Zn2CaCs2S4 (C2/m), under uniaxial strain of +2% in the [010] direction, other dimensions fixed by r²SCAN -> me* 0.32 m0
B8 BeSe, pressure: 2 GPa by GGA-PBEsol -> me* 0.41 m0